First-principles data

RPBE ΔSCF on r²SCAN+rVV10 geometries run on pristine copper (111) substrate, surface Cu atom (bonded to 9 Cu, and to Sn of the adsorbate; 0.1 Å below the adsorbate-free surface's top heavy atom) beside reacted SnBr4 (split into Br2Sn (on Cu) and 2 × Br (on Cu)), adsorbed at an areal density of 1.14/nm² (remark: its lab check passed, but had no case like this; other products may be lower) finished: core-level Cu 2p3/2 binding energy (from the Fermi level, calibrated to one measured line) = 933.02 eV, core-level Cu 2p3/2 binding-energy shift (relative to the substrate's own line) = 0.21 eV